Computed values

According to r2SCAN-D4//ωB97X-D3(BJ), the gas-phase protolysis WO2Cl2 + (CH3)2NNH2 → WO2(CH3N(CH3)NH)Cl + HCl (remark: the same calculation in ωB97M-V missed its lab check on activation energies; the saddle lies below the separated products) has an activation enthalpy at 298 K (from separated reactants, singlet path) of -0.9 kJ/mol.